## CuAg2PS4 (I-4)
derived from a search for surface states (r2SCAN) results
remark: may differ on a face or cut of like energy
share of the crystal's semilocal gap that the face keeps: 100 %

## (10-14) GaInZnO4 surface (R3m)
r2SCAN results
surface energy: 1.33 J/m2

## LaYO2(O2) (Cm)
derived from a search for surface states (r2SCAN) results
share of the crystal's semilocal gap that the face keeps: 87 %

## (10-10) PdLiSi surface (P63/mmc)
r2SCAN results
surface energy: 0.94 J/m2

## tetragonal PbTiO3 (P4mm)
DD-r2SCANH with spin-orbit coupling results
excess of the least direct gap over the band gap by DD-r2SCANH: 0.78 eV

## (11-3) RuNb4Ta4 surface (C2/m)
r2SCAN results
work function: 4.57 eV

## Sr2O2F2 (C2/m)
an optimally tuned hybrid (PBE-based, with a spin-orbit correction) results
calculated excess of the least direct gap over the band gap, by the optimally tuned hybrid: 0.33 eV

## MnMgLi3N3 (R-3)
r2SCAN results
density: 3.00 g/cm³
energy above competing phases: 95 meV/atom
cohesive energy: 3.65 eV/atom

## (100) Zn4Zr3Mg surface (I4/mmm)
r2SCAN results
remark: on (100), with the saddle 0.49 eV below the gas
barrier to splitting gaseous H2O in r2SCAN: 0.00 eV

## TmCu4Ge2 (P42/mnm)
RPBE results
remark: −1.39 eV on another face
adsorption energy of OH by RPBE: -0.97 eV

## Cu4Pd8La (I4/mmm)
r2SCAN results
net magnetic moment: 0.00 μB/atom

## AlW3V4 (R3m)
r2SCAN results
calculated band gap: 0.00 eV

## (010) Tl3AsSe4 surface (Pnma)
r2SCAN+rVV10 results
semilocal electron affinity: 3.89 eV
semilocal ionisation energy: 4.82 eV

## CaLi2O2 (P-3m1)
HSE06 results
calculated least direct gap: 6.65 eV
density: 2.74 g/cm³
energy above competing phases: 27 meV/atom

## Rb2ZnSnSe4 (Fddd)
HSE06 results
calculated band gap: 2.70 eV

## Al5Rh6Hf (Cmmm)
r2SCAN results
formation energy: -1.12 eV/atom

## Ni2Ge3O8 (C2/m), neutral O vacancy, O-rich
r2SCAN results
formation energy: 4.68 eV

## (010) PtU surface (Cmcm)
r2SCAN results
adsorption energy of H by r2SCAN: -0.28 eV

## Zr7Sr2O16 (R-3)
an estimate of Ce³⁺'s light (r2SCAN+U ΔSCF and a learned potential's force constants) results
estimated Stokes shift of Ce³⁺: 0.26 eV
estimated width of each of Ce³⁺'s two emission bands at 300 K: 212 meV

## Ti3PtN2 (P63/mmc)
r2SCAN results
formation energy: -1.58 eV/atom

## CdAgLaAs2 (P3m1)
the study of doping limits (r2SCAN, against HSE06's band edges) results
n-type doping limit below the conduction-band bottom: 0.407 eV
p-type doping limit above the valence-band top: 0.12 eV

## CrMg2Y3S8 (R-3m)
r2SCAN results
density: 3.19 g/cm³
energy above competing phases: 60 meV/atom
cohesive energy: 4.97 eV/atom

## SnAlCuSe4 (I-4)
DD-r2SCANH with spin-orbit coupling results
calculated band gap: 1.64 eV
experimental value: SnAlCuSe4 (tetragonal): band gap = 1.9 eV

## Sc2ZnSe4 (Fd-3m)
an optimally tuned hybrid (PBE-based) results
tuned share of exact exchange at short range: 34.7 %
spread of the Wannier function that it's tuned on: 2.48 Å²